Simulation summary

crystal, space group, theory, mean distance from the Li site to its 14 nearest neighbours [Å]
monoclinic Rb2LiI3Br6, "C2/m, no. 12", DFT-HSE06, 4.109